Simulation summary

ordered Na0.5Li0.5VS2 (P-3m1, #164) by DFT-r2SCAN -> mean electron effective mass 0.89 electron masses
SrBrI (P4/nmm, #129) by PET-OMat-S (machine-learned potential) -> volume 36 Å³ per atom
Al2NP (Pmn21, #31), at 6 GPa by MS-B86bl -> calculated band gap 0.5 eV
ordered SrScIn0.75Ga0.25 (I4mm, #107), +1% uniaxial strain along [110] by PET-OMat-S (machine-learned potential) -> volume 32 Å³ per atom